Relaxed structures from a DFT study of O on C's site at the C core of the basal 90° Shockley partial in SiC (P63mc)

They can include metastable forms and reference structures, such as a clean host or a free molecule. Learned potentials proposed many of the starting structures, and made any amorphous part.

The defect in the dipole's cell (C447OSi448), relaxed in r2SCAN:
896
Lattice="19.5304 -20.1947 -1.4829 17.7455 20.1947 1.5496 0 0 12.3107" pbc="T T T"
Si 20.914 -17.348 -0.05
C 6.999 -2.984 -0.099
Si 5.298 -2.298 -0.123
C 19.11 -17.97 -0.046
C 20.991 -15.453 -0.02
C 15.691 -15.423 -0.02
Si 17.465 -14.801 -0.016
Si 22.786 -14.83 -0.011
C 17.501 -12.907 0.009
C 22.82 -12.923 0.022
Si 15.738 -12.275 0.011
Si 21.046 -12.288 0.018
C 10.43 -10.415 0.023
C 15.737 -10.395 0.032
C 21.054 -10.392 0.04
Si 13.964 -9.777 0.032
Si 19.274 -9.76 0.04
C 8.648 -7.952 0.002
Si 10.419 -7.355 0.037
C 31.812 -5.313 0.027
Si 6.931 -4.86 -0.039
Si 28.178 -4.572 0.038
C 33.734 -2.81 -0.013
C 28.168 -2.599 0.001
Si 31.966 -2.148 -0.026
Si 26.394 -12.307 0.054
C 26.4 -10.39 0.056
Si 24.62 -9.745 0.051
C 13.941 -7.899 0.051
C 19.25 -7.863 0.062
C 24.615 -7.829 0.067
C 29.973 -7.818 0.055
Si 15.696 -7.257 0.061
Si 21.022 -7.231 0.068
Si 26.399 -7.175 0.069
C 10.409 -5.504 0.063
C 15.642 -5.373 0.088
C 20.967 -5.339 0.091
C 26.382 -5.254 0.083
Si 12.135 -4.813 0.087
Si 17.39 -4.726 0.095
Si 22.736 -4.692 0.098
C 12.075 -2.926 0.139
C 17.274 -2.833 0.121
C 22.619 -2.799 0.129
Si 15.477 -2.215 0.132
Si 20.791 -2.187 0.124
Si 26.224 -2.074 0.134
C 20.574 -0.304 0.145
Si 18.768 0.323 0.137
Si 10.312 -2.389 0.157
C 15.249 -0.33 0.162
Si 13.419 0.286 0.209
Si 24.046 0.369 0.199
C 25.841 -0.219 0.303
Si 9.545 2.823 0.286
C 9.876 -0.546 0.457
C 8.284 -0.5 1.041
C 29.62 -0.193 1.301
Si 4.782 0.295 1.334
C 4.427 -2.893 1.44
Si 7.875 -2.373 1.426
Si 2.711 -2.216 1.438
C 2.941 -0.317 1.392
Si 31.411 0.388 1.421
C 5.054 2.19 1.373
Si 18.249 -17.332 1.494
C 23.676 -15.472 1.519
C 18.332 -15.441 1.518
Si 14.835 -14.775 1.522
Si 20.115 -14.813 1.522
C 14.858 -12.893 1.546
Si 13.093 -12.271 1.548
Si 7.766 -7.351 1.534
C 7.777 -5.495 1.514
C 30.997 -2.756 1.527
Si 34.668 -2.184 1.519
Si 29.207 -2.049 1.499
C 34.88 -0.29 1.481
Si 36.685 0.334 1.489
C 31.588 2.276 1.493
Si 7.038 2.854 1.456
Si 33.362 2.883 1.504
Si 28.167 3.021 1.524
C 6.857 4.734 1.516
C 28.18 4.869 1.539
Si 29.95 5.452 1.535
C 15.799 12.311 1.531
C 21.098 12.279 1.531
Si 17.583 12.93 1.526
Si 22.87 12.881 1.53
Si 12.242 12.98 1.531
C 17.641 14.823 1.501
C 22.903 14.757 1.503
Si 19.431 15.446 1.494
Si 14.098 15.487 1.5
C 19.549 17.344 1.459
Si 17.807 17.994 1.461
C 20.154 -12.914 1.55
C 25.493 -12.933 1.588
Si 18.386 -12.283 1.552
Si 23.716 -12.291 1.568
C 13.089 -10.404 1.566
C 18.39 -10.394 1.574
C 23.726 -10.386 1.585
Si 11.314 -9.805 1.564
Si 16.615 -9.764 1.575
Si 21.943 -9.754 1.583
Si 27.293 -9.741 1.6
C 11.302 -7.943 1.575
C 16.588 -7.874 1.597
C 21.928 -7.85 1.604
C 27.296 -7.814 1.605
Si 13.053 -7.295 1.592
Si 18.352 -7.242 1.604
Si 23.706 -7.208 1.61
Si 29.08 -7.166 1.594
C 13.017 -5.421 1.62
C 18.294 -5.354 1.628
C 23.664 -5.309 1.631
C 29.091 -5.232 1.579
Si 9.535 -4.905 1.598
Si 14.75 -4.75 1.632
Si 20.052 -4.713 1.635
Si 30.923 -4.656 1.563
Si 25.444 -4.644 1.634
C 26.431 2.39 1.64
Si 17.703 2.838 1.649
Si 22.987 2.876 1.649
C 12.255 4.69 1.624
C 17.618 4.727 1.619
C 22.922 4.76 1.613
Si 8.656 5.345 1.583
Si 14.033 5.342 1.619
Si 19.382 5.365 1.612
Si 24.665 5.43 1.597
C 14.001 7.249 1.589
C 8.649 7.257 1.575
C 19.341 7.257 1.586
C 24.644 7.3 1.577
C 29.956 7.321 1.556
Si 12.215 7.882 1.582
Si 17.561 7.88 1.583
Si 22.87 7.892 1.58
Si 28.181 7.922 1.561
C 12.211 9.792 1.56
C 17.551 9.771 1.559
C 22.857 9.764 1.562
Si 10.433 10.447 1.55
Si 15.777 10.41 1.555
Si 21.089 10.393 1.556
Si 26.398 10.379 1.564
C 9.543 -3.067 1.664
C 14.649 -2.857 1.668
C 19.932 -2.821 1.66
C 25.35 -2.745 1.671
Si 12.865 -2.256 1.687
Si 18.123 -2.2 1.662
Si 23.485 -2.156 1.673
C 17.918 -0.315 1.677
C 23.218 -0.279 1.725
Si 16.104 0.312 1.692
Si 21.417 0.338 1.688
C 10.584 2.103 1.741
C 15.94 2.205 1.663
C 21.249 2.229 1.652
Si 12.339 2.785 1.69
C 12.575 -0.375 1.775
Si 10.713 0.2 1.902
Si 26.623 0.545 1.885
Si 7.485 0.222 2.735
Si 28.832 0.549 2.805
C 5.62 -0.361 2.855
Si 2.083 0.322 2.938
Si 4.115 2.824 2.931
C 19.112 -17.969 3.025
Si 20.917 -17.347 3.017
Si 6.931 -4.853 3.036
C 7.005 -2.978 2.979
Si 5.327 -2.256 2.96
C 32.237 -0.261 2.973
Si 34.036 0.351 3.014
C 7.728 2.1 3.026
C 2.274 2.213 2.954
C 34.208 2.241 3.04
C 29.009 2.396 3.04
Si 30.768 2.945 3.04
Si 5.942 5.347 3.044
C 14.974 14.843 3.043
C 20.284 14.801 3.038
Si 22.063 15.41 3.036
Si 16.776 15.466 3.035
C 16.893 17.363 3.006
C 20.991 -15.452 3.054
C 15.691 -15.423 3.056
Si 17.465 -14.801 3.06
Si 22.785 -14.83 3.061
C 17.501 -12.907 3.086
C 22.819 -12.923 3.098
Si 15.738 -12.275 3.088
Si 21.045 -12.287 3.095
Si 26.393 -12.307 3.133
C 10.43 -10.415 3.1
C 15.737 -10.395 3.109
C 21.054 -10.391 3.117
C 26.402 -10.391 3.136
Si 13.964 -9.777 3.109
Si 19.274 -9.76 3.118
Si 24.621 -9.746 3.129
C 8.648 -7.952 3.079
C 13.941 -7.898 3.128
C 19.25 -7.863 3.139
C 24.615 -7.829 3.145
C 29.974 -7.818 3.135
Si 10.419 -7.352 3.112
Si 15.696 -7.257 3.139
Si 21.022 -7.23 3.146
Si 26.399 -7.175 3.148
C 10.408 -5.501 3.134
C 31.812 -5.312 3.105
Si 28.178 -4.573 3.116
C 33.734 -2.809 3.064
C 28.168 -2.599 3.079
Si 31.966 -2.147 3.051
C 9.543 4.638 3.139
C 25.547 4.832 3.137
C 30.814 4.818 3.068
Si 22.032 5.38 3.148
Si 27.302 5.466 3.09
C 11.318 7.233 3.122
C 16.676 7.254 3.127
C 21.997 7.266 3.123
C 27.296 7.327 3.098
Si 9.54 7.885 3.111
Si 14.89 7.878 3.123
Si 20.221 7.882 3.121
Si 25.521 7.912 3.112
C 9.542 9.803 3.093
C 14.884 9.777 3.099
C 20.208 9.765 3.099
C 25.512 9.772 3.104
Si 13.108 10.425 3.095
Si 18.438 10.402 3.094
Si 23.738 10.383 3.097
C 13.127 12.335 3.074
C 18.456 12.297 3.069
C 23.739 12.257 3.075
Si 14.92 12.948 3.067
Si 20.232 12.913 3.065
C 15.643 -5.374 3.166
C 20.967 -5.339 3.169
C 26.382 -5.254 3.162
Si 12.136 -4.815 3.163
Si 17.391 -4.727 3.172
Si 22.736 -4.693 3.176
C 12.08 -2.931 3.214
C 17.275 -2.834 3.199
C 22.619 -2.799 3.207
Si 10.318 -2.398 3.235
Si 15.48 -2.217 3.209
Si 20.791 -2.187 3.202
Si 26.223 -2.074 3.212
C 15.255 -0.332 3.24
C 20.575 -0.304 3.223
Si 18.768 0.323 3.215
C 13.272 2.177 3.233
C 18.606 2.216 3.193
C 23.867 2.26 3.194
Si 9.583 2.695 3.201
Si 15.035 2.823 3.205
Si 20.358 2.851 3.186
Si 25.57 2.97 3.177
C 14.945 4.715 3.163
C 20.277 4.737 3.156
Si 11.334 5.309 3.151
Si 16.716 5.356 3.155
Si 13.431 0.283 3.289
Si 24.046 0.369 3.277
C 25.841 -0.219 3.381
C 9.895 -0.565 3.532
C 8.307 -0.562 4.157
C 29.62 -0.193 4.378
Si 4.76 0.292 4.422
C 4.433 -2.879 4.512
Si 7.886 -2.392 4.507
Si 2.71 -2.215 4.515
C 2.932 -0.32 4.472
Si 31.41 0.388 4.497
C 4.95 2.183 4.487
Si 6.786 2.77 4.52
C 19.552 17.348 4.535
Si 17.81 17.996 4.537
C 18.011 19.892 4.507
Si 18.246 -17.333 4.567
C 23.66 -15.473 4.599
C 18.332 -15.441 4.594
Si 14.835 -14.776 4.6
Si 20.114 -14.813 4.598
C 14.859 -12.893 4.624
C 20.154 -12.914 4.628
Si 13.093 -12.271 4.626
Si 18.385 -12.283 4.629
Si 23.715 -12.295 4.645
C 13.089 -10.404 4.644
Si 11.314 -9.805 4.641
Si 7.766 -7.352 4.611
C 7.778 -5.495 4.59
Si 30.923 -4.656 4.641
C 30.997 -2.756 4.604
Si 34.668 -2.184 4.595
Si 29.207 -2.049 4.577
C 34.881 -0.29 4.557
Si 36.686 0.334 4.563
C 31.587 2.276 4.57
Si 33.361 2.883 4.58
Si 28.167 3.021 4.602
C 6.828 4.681 4.58
C 28.18 4.869 4.617
Si 29.95 5.452 4.613
C 8.641 7.228 4.644
C 29.956 7.321 4.634
Si 28.181 7.922 4.638
C 12.209 9.785 4.636
C 17.552 9.771 4.638
C 22.857 9.764 4.639
Si 10.433 10.447 4.63
Si 15.778 10.41 4.633
Si 21.089 10.394 4.633
Si 26.398 10.38 4.641
C 15.8 12.312 4.609
C 21.099 12.28 4.608
Si 17.584 12.931 4.604
Si 22.871 12.883 4.609
Si 12.242 12.98 4.609
C 17.642 14.824 4.578
C 22.907 14.758 4.582
Si 19.432 15.45 4.571
Si 14.098 15.488 4.578
C 25.491 -12.944 4.662
C 18.39 -10.394 4.652
C 23.727 -10.39 4.663
Si 16.615 -9.764 4.653
Si 21.944 -9.755 4.661
Si 27.293 -9.746 4.679
C 11.301 -7.942 4.651
C 16.588 -7.874 4.675
C 21.928 -7.851 4.681
C 27.296 -7.817 4.684
Si 13.053 -7.296 4.669
Si 18.352 -7.242 4.682
Si 23.707 -7.21 4.688
Si 29.079 -7.167 4.672
C 13.017 -5.422 4.698
C 18.294 -5.355 4.707
C 23.664 -5.31 4.709
C 29.091 -5.233 4.657
Si 9.54 -4.914 4.677
Si 14.75 -4.75 4.71
Si 20.052 -4.714 4.713
Si 25.444 -4.644 4.712
C 9.554 -3.084 4.742
C 14.649 -2.858 4.745
C 19.932 -2.821 4.738
C 25.35 -2.745 4.749
Si 18.124 -2.201 4.74
C 15.947 2.204 4.748
C 21.249 2.229 4.731
C 26.431 2.39 4.717
Si 17.706 2.838 4.731
Si 22.987 2.876 4.727
C 12.245 4.677 4.7
C 17.619 4.727 4.699
C 22.922 4.76 4.691
Si 8.635 5.294 4.654
Si 14.027 5.336 4.694
Si 19.382 5.365 4.691
Si 24.665 5.43 4.675
C 13.996 7.244 4.665
C 19.342 7.257 4.664
C 24.644 7.3 4.655
Si 12.209 7.871 4.659
Si 17.561 7.88 4.662
Si 22.87 7.892 4.657
Si 12.866 -2.258 4.764
Si 23.485 -2.157 4.75
C 17.919 -0.316 4.756
C 23.218 -0.279 4.803
Si 16.107 0.311 4.771
Si 21.417 0.338 4.766
C 10.531 2.089 4.775
Si 12.319 2.774 4.754
C 12.577 -0.375 4.852
Si 10.708 0.187 4.978
Si 26.623 0.545 4.963
Si 7.49 0.204 5.805
C 5.617 -0.365 5.933
Si 28.832 0.549 5.883
Si 5.328 -2.259 6.037
C 32.236 -0.261 6.049
Si 2.07 0.319 6.017
C 7.689 2.102 6.041
C 2.239 2.211 6.039
Si 4.053 2.824 6.027
C 19.094 -17.971 6.103
Si 20.886 -17.347 6.095
C 20.985 -15.453 6.133
C 15.692 -15.424 6.134
Si 17.466 -14.802 6.139
Si 22.778 -14.827 6.141
Si 6.931 -4.858 6.114
C 7.006 -2.986 6.057
C 33.733 -2.81 6.141
Si 31.965 -2.148 6.128
Si 34.034 0.35 6.09
C 34.206 2.24 6.114
C 29.01 2.396 6.118
Si 30.769 2.944 6.118
C 30.814 4.818 6.146
Si 5.933 5.334 6.115
C 18.457 12.299 6.146
Si 14.92 12.947 6.144
Si 20.233 12.916 6.142
C 14.974 14.843 6.12
C 20.287 14.805 6.115
Si 22.067 15.418 6.11
Si 16.776 15.466 6.112
C 16.893 17.363 6.082
C 17.502 -12.908 6.164
C 22.818 -12.923 6.176
Si 15.739 -12.276 6.166
Si 21.044 -12.288 6.173
Si 26.392 -12.322 6.211
C 10.43 -10.415 6.177
C 15.737 -10.396 6.187
C 21.054 -10.392 6.195
C 26.4 -10.401 6.215
Si 13.964 -9.778 6.187
Si 19.274 -9.76 6.196
Si 24.621 -9.75 6.208
C 8.648 -7.954 6.155
C 13.941 -7.899 6.206
C 19.25 -7.864 6.217
C 24.616 -7.832 6.223
C 29.973 -7.822 6.211
Si 10.419 -7.356 6.19
Si 15.696 -7.258 6.217
Si 21.022 -7.232 6.224
Si 26.399 -7.177 6.226
C 10.41 -5.506 6.215
C 15.643 -5.374 6.244
C 20.967 -5.34 6.247
C 26.382 -5.255 6.239
C 31.811 -5.314 6.182
Si 12.137 -4.817 6.241
Si 28.178 -4.573 6.193
C 28.167 -2.599 6.157
C 9.531 4.628 6.214
C 14.939 4.712 6.24
C 20.278 4.737 6.234
C 25.547 4.831 6.214
Si 11.324 5.3 6.227
Si 16.712 5.354 6.232
Si 22.032 5.38 6.226
Si 27.302 5.466 6.167
C 11.314 7.224 6.199
C 16.673 7.253 6.204
C 21.997 7.266 6.2
C 27.296 7.327 6.176
Si 9.534 7.869 6.184
Si 14.887 7.875 6.2
Si 20.221 7.882 6.199
Si 25.521 7.911 6.189
C 9.539 9.793 6.169
C 14.884 9.775 6.176
C 20.208 9.765 6.176
C 25.512 9.772 6.181
Si 13.107 10.421 6.171
Si 18.439 10.403 6.171
Si 23.739 10.383 6.175
C 13.127 12.333 6.151
C 23.74 12.256 6.153
Si 17.39 -4.727 6.25
Si 22.736 -4.693 6.254
C 12.081 -2.932 6.292
C 17.275 -2.834 6.277
C 22.619 -2.799 6.285
Si 10.319 -2.406 6.313
Si 15.479 -2.217 6.287
Si 20.791 -2.187 6.28
Si 26.223 -2.074 6.29
C 15.252 -0.332 6.318
C 20.574 -0.304 6.301
Si 18.768 0.323 6.294
C 13.249 2.173 6.306
C 18.606 2.215 6.274
C 23.867 2.26 6.272
Si 9.548 2.694 6.25
Si 15.022 2.82 6.281
Si 20.358 2.851 6.266
Si 25.571 2.97 6.254
Si 13.425 0.281 6.368
Si 24.046 0.369 6.355
C 25.841 -0.219 6.459
C 9.894 -0.573 6.611
C 8.305 -0.57 7.233
C 2.923 -0.324 7.548
C 29.621 -0.193 7.456
Si 4.749 0.286 7.496
C 4.428 -2.885 7.585
Si 7.884 -2.403 7.582
Si 2.705 -2.22 7.591
C 34.875 -0.291 7.634
Si 36.676 0.332 7.64
Si 31.411 0.387 7.575
C 4.925 2.178 7.557
C 31.588 2.276 7.648
Si 6.769 2.762 7.561
Si 19.431 15.449 7.647
C 19.549 17.346 7.611
Si 17.807 17.995 7.614
C 18.004 19.89 7.585
Si 18.246 -17.334 7.651
C 23.653 -15.48 7.677
C 18.331 -15.442 7.675
Si 14.836 -14.776 7.678
Si 20.114 -14.814 7.679
C 25.496 -12.968 7.748
C 14.859 -12.893 7.701
C 20.154 -12.915 7.707
Si 13.093 -12.271 7.704
Si 18.385 -12.284 7.708
Si 23.717 -12.305 7.726
C 13.089 -10.405 7.722
C 18.39 -10.394 7.73
C 23.729 -10.396 7.741
Si 11.314 -9.806 7.719
Si 16.615 -9.764 7.731
Si 21.945 -9.758 7.739
C 11.302 -7.944 7.73
Si 7.767 -7.356 7.687
Si 13.053 -7.297 7.747
Si 29.079 -7.167 7.748
C 7.778 -5.502 7.667
C 29.091 -5.233 7.734
Si 30.923 -4.657 7.718
C 30.997 -2.756 7.682
Si 34.665 -2.185 7.672
Si 29.207 -2.049 7.654
Si 33.363 2.882 7.658
Si 28.168 3.021 7.679
C 6.821 4.67 7.652
C 28.181 4.869 7.695
Si 8.628 5.287 7.731
Si 29.95 5.452 7.691
C 8.639 7.219 7.721
C 13.993 7.242 7.742
C 19.341 7.256 7.741
C 24.644 7.3 7.732
C 29.956 7.321 7.712
Si 12.206 7.868 7.735
Si 17.56 7.879 7.738
Si 22.87 7.892 7.735
Si 28.182 7.921 7.716
C 12.208 9.782 7.712
C 17.551 9.771 7.714
C 22.857 9.763 7.716
Si 10.431 10.441 7.706
Si 15.778 10.409 7.71
Si 21.089 10.394 7.711
Si 26.398 10.378 7.718
C 15.8 12.311 7.686
C 21.099 12.28 7.686
Si 17.583 12.931 7.681
Si 22.87 12.882 7.685
Si 12.242 12.978 7.686
C 17.641 14.824 7.655
C 22.906 14.758 7.658
Si 14.097 15.487 7.655
Si 27.292 -9.747 7.755
C 16.588 -7.874 7.753
C 21.929 -7.853 7.759
C 27.296 -7.818 7.76
Si 18.352 -7.242 7.76
Si 23.707 -7.21 7.765
C 13.017 -5.423 7.776
C 18.293 -5.354 7.785
C 23.664 -5.311 7.786
Si 9.54 -4.919 7.755
Si 14.75 -4.75 7.788
Si 20.052 -4.714 7.791
Si 25.444 -4.645 7.789
C 9.554 -3.087 7.823
C 14.649 -2.857 7.823
C 19.931 -2.821 7.816
C 25.35 -2.745 7.826
Si 12.865 -2.258 7.843
Si 18.122 -2.2 7.818
Si 23.485 -2.157 7.828
C 17.916 -0.315 7.834
Si 21.417 0.338 7.843
C 10.501 2.086 7.848
C 15.933 2.203 7.826
C 21.25 2.229 7.809
C 26.432 2.39 7.795
Si 12.297 2.772 7.831
Si 17.699 2.837 7.809
Si 22.988 2.876 7.805
C 12.236 4.675 7.777
C 17.616 4.726 7.775
C 22.923 4.76 7.769
Si 14.021 5.333 7.771
Si 19.381 5.364 7.768
Si 24.665 5.43 7.752
C 12.571 -0.375 7.931
C 23.218 -0.279 7.88
Si 16.101 0.311 7.85
Si 26.623 0.545 8.04
Si 10.698 0.185 8.058
Si 7.483 0.182 8.863
C 5.607 -0.377 9.006
Si 28.833 0.549 8.96
C 6.995 -3.005 9.125
Si 5.321 -2.272 9.111
C 32.236 -0.261 9.128
Si 2.054 0.314 9.091
C 7.665 2.086 9.071
C 2.209 2.206 9.107
Si 4.005 2.82 9.086
C 19.104 -17.972 9.189
Si 20.903 -17.349 9.186
C 20.988 -15.455 9.215
C 15.692 -15.424 9.213
Si 17.466 -14.802 9.218
Si 22.781 -14.833 9.225
C 17.501 -12.908 9.242
Si 15.738 -12.276 9.244
C 8.648 -7.954 9.234
Si 6.926 -4.871 9.187
C 33.733 -2.81 9.219
C 28.168 -2.599 9.234
Si 31.966 -2.148 9.206
Si 34.035 0.35 9.17
C 34.206 2.239 9.196
C 29.01 2.395 9.196
Si 30.769 2.944 9.196
C 30.814 4.817 9.224
Si 5.935 5.301 9.201
Si 27.302 5.466 9.245
C 9.538 9.79 9.246
Si 13.107 10.423 9.246
Si 18.438 10.402 9.249
C 13.127 12.333 9.227
C 18.456 12.297 9.223
C 23.739 12.253 9.229
Si 14.919 12.947 9.221
Si 20.232 12.914 9.219
C 14.973 14.843 9.197
C 20.284 14.802 9.192
Si 22.064 15.413 9.186
Si 16.775 15.465 9.189
C 16.89 17.362 9.159
C 22.818 -12.927 9.256
Si 21.045 -12.289 9.251
Si 26.394 -12.317 9.289
C 10.43 -10.415 9.255
C 15.737 -10.396 9.265
C 21.054 -10.393 9.273
C 26.401 -10.398 9.29
Si 13.964 -9.778 9.265
Si 19.274 -9.761 9.273
Si 24.622 -9.75 9.285
C 13.94 -7.899 9.285
C 19.251 -7.864 9.295
C 24.616 -7.832 9.3
C 29.973 -7.82 9.288
Si 10.42 -7.357 9.268
Si 15.695 -7.257 9.295
Si 21.023 -7.232 9.301
Si 26.399 -7.176 9.302
C 10.411 -5.508 9.293
C 15.642 -5.373 9.322
C 20.967 -5.34 9.324
C 26.382 -5.255 9.316
C 31.811 -5.313 9.26
Si 12.138 -4.818 9.319
Si 17.39 -4.726 9.328
Si 22.736 -4.693 9.332
Si 28.178 -4.573 9.271
C 18.605 2.215 9.349
C 23.868 2.26 9.35
Si 9.52 2.697 9.338
Si 20.357 2.85 9.342
Si 25.571 2.97 9.332
C 9.525 4.628 9.291
C 14.935 4.711 9.316
C 20.277 4.736 9.311
C 25.547 4.832 9.292
Si 11.32 5.301 9.306
Si 16.71 5.353 9.308
Si 22.032 5.38 9.303
C 11.312 7.225 9.279
C 16.673 7.252 9.281
C 21.997 7.266 9.278
C 27.297 7.327 9.254
Si 9.531 7.865 9.262
Si 14.888 7.875 9.276
Si 20.221 7.881 9.276
Si 25.521 7.911 9.267
C 14.884 9.775 9.252
C 20.208 9.765 9.253
C 25.512 9.771 9.259
Si 23.738 10.381 9.252
C 12.083 -2.933 9.371
C 17.273 -2.833 9.355
C 22.619 -2.799 9.362
Si 10.323 -2.406 9.392
Si 15.476 -2.215 9.366
Si 20.791 -2.187 9.358
Si 26.224 -2.074 9.367
C 15.246 -0.33 9.397
C 20.574 -0.304 9.378
Si 13.413 0.285 9.449
Si 18.767 0.323 9.371
Si 24.047 0.369 9.433
C 13.221 2.177 9.39
Si 15.007 2.82 9.361
C 25.841 -0.219 9.536
C 9.892 -0.574 9.697
C 8.297 -0.609 10.282
C 29.621 -0.193 10.534
Si 6.651 2.673 10.525
Si 7.881 -2.437 10.641
C 2.904 -0.334 10.619
Si 4.715 0.263 10.562
C 4.853 2.161 10.595
Si 18.248 -17.333 10.731
C 7.777 -5.498 10.747
C 4.418 -2.901 10.657
Si 2.698 -2.228 10.666
Si 29.207 -2.049 10.732
C 34.878 -0.291 10.714
Si 36.681 0.331 10.723
Si 31.411 0.387 10.654
C 31.588 2.276 10.727
Si 33.362 2.882 10.738
C 22.902 14.749 10.733
C 17.639 14.822 10.733
Si 19.429 15.445 10.724
Si 14.097 15.487 10.733
C 19.544 17.342 10.686
Si 17.802 17.992 10.691
C 17.995 19.887 10.661
C 23.668 -15.477 10.758
C 18.332 -15.441 10.753
Si 14.835 -14.776 10.756
Si 20.115 -14.814 10.758
C 25.497 -12.955 10.815
C 14.859 -12.893 10.779
C 20.154 -12.915 10.785
Si 13.093 -12.271 10.781
Si 18.386 -12.283 10.785
Si 23.719 -12.3 10.801
C 13.089 -10.404 10.8
C 18.39 -10.394 10.807
C 23.729 -10.392 10.818
Si 11.314 -9.805 10.798
Si 16.615 -9.764 10.808
Si 21.945 -9.757 10.817
Si 27.293 -9.743 10.832
C 11.301 -7.943 10.809
C 16.588 -7.874 10.83
C 21.929 -7.852 10.837
C 27.296 -7.815 10.838
Si 7.766 -7.355 10.767
Si 13.053 -7.296 10.826
Si 18.352 -7.242 10.837
Si 23.707 -7.209 10.842
Si 29.079 -7.166 10.825
C 29.091 -5.232 10.811
Si 9.542 -4.921 10.833
Si 30.923 -4.657 10.796
C 30.997 -2.756 10.76
Si 34.667 -2.185 10.752
Si 28.167 3.021 10.757
C 6.835 4.583 10.761
C 22.923 4.76 10.846
C 28.181 4.869 10.772
Si 8.641 5.276 10.821
Si 14.024 5.335 10.847
Si 19.381 5.364 10.845
Si 24.665 5.43 10.83
Si 29.95 5.451 10.768
C 8.636 7.215 10.802
C 13.997 7.244 10.819
C 19.341 7.257 10.819
C 24.644 7.3 10.81
C 29.956 7.321 10.789
Si 12.213 7.878 10.811
Si 17.56 7.879 10.815
Si 22.87 7.892 10.813
Si 28.181 7.921 10.794
C 12.211 9.789 10.787
C 17.551 9.77 10.792
C 22.857 9.763 10.794
Si 10.432 10.445 10.781
Si 15.777 10.409 10.787
Si 21.088 10.392 10.788
Si 26.398 10.378 10.797
C 15.799 12.311 10.763
C 21.097 12.277 10.763
Si 17.582 12.93 10.758
Si 22.868 12.876 10.762
Si 12.242 12.979 10.763
C 13.016 -5.422 10.855
C 18.293 -5.354 10.862
C 23.664 -5.31 10.863
Si 14.748 -4.748 10.866
Si 20.052 -4.713 10.868
Si 25.444 -4.644 10.867
C 9.556 -3.091 10.899
C 14.644 -2.854 10.902
C 19.931 -2.82 10.893
C 25.35 -2.745 10.904
Si 12.859 -2.25 10.922
Si 18.122 -2.2 10.895
Si 23.485 -2.156 10.905
C 17.916 -0.315 10.911
Si 16.101 0.311 10.926
Si 21.417 0.338 10.921
C 15.936 2.204 10.897
C 21.25 2.229 10.885
C 26.432 2.39 10.873
Si 12.264 2.781 10.925
Si 17.7 2.838 10.883
Si 22.988 2.876 10.882
C 12.239 4.684 10.855
C 17.616 4.726 10.852
C 12.556 -0.364 11.011
C 23.218 -0.279 10.958
C 10.416 2.118 10.979
Si 26.623 0.545 11.118
Si 10.665 0.215 11.151
O 7.261 1.696 11.73
Si 7.385 0.042 11.856
Si 28.832 0.549 12.038
C 5.562 -0.436 12.068
C 32.237 -0.261 12.206
Si 2.072 0.317 12.178
Si 34.036 0.35 12.248
C 2.254 2.208 12.202
Si 4.081 2.819 12.191
C 16.891 17.362 12.239
C 34.207 2.24 12.274
C 29.01 2.396 12.274
Si 30.768 2.945 12.274
C 30.814 4.818 12.302
Si 5.943 5.315 12.281
Si 27.302 5.466 12.323
C 27.296 7.327 12.331
Si 9.542 7.876 12.338
Si 25.521 7.911 12.345
C 9.541 9.798 12.321
C 14.884 9.776 12.33
C 20.207 9.765 12.332
C 25.512 9.772 12.337
Si 13.107 10.424 12.325
Si 18.438 10.401 12.326
Si 23.738 10.382 12.33
C 13.127 12.334 12.305
C 18.454 12.296 12.301
C 23.738 12.254 12.308
Si 14.919 12.947 12.299
Si 20.23 12.911 12.297
C 14.974 14.843 12.275
C 20.281 14.798 12.27
Si 22.06 15.404 12.26
Si 16.775 15.464 12.268
C 18.605 2.216 12.425
C 23.867 2.26 12.427
Si 15.018 2.822 12.43
Si 20.357 2.851 12.419
Si 25.571 2.97 12.41
C 9.58 4.722 12.383
C 14.939 4.715 12.394
C 20.277 4.737 12.389
C 25.547 4.831 12.37
Si 11.35 5.339 12.384
Si 16.713 5.355 12.386
Si 22.032 5.38 12.381
C 11.332 7.252 12.356
C 16.675 7.253 12.359
C 21.997 7.266 12.356
Si 14.889 7.877 12.354
Si 20.221 7.881 12.354
C 13.242 2.179 12.456
C 18.005 19.89 13.743
